At the ωB97M-V//r2SCAN+rVV10 level, HCl on clean AlN(10-10) (coverage 1.08 per nm², reacted: split into Cl (on Al) and H (on N), 1 Cl-H bond opened) (remark: not checked against measurements) shows an adsorption energy of the reacted state relative to the gas-phase molecule (negative if exothermic) of -3.49 eV.